Computed values

According to GGA-PBEsol, PdIrGe (palladium iridium germanide) in P4/nmm, No. 129 (remark: doubtful: it includes the strain energy of another functional's geometry) has a formation energy of -0.24 eV/atom.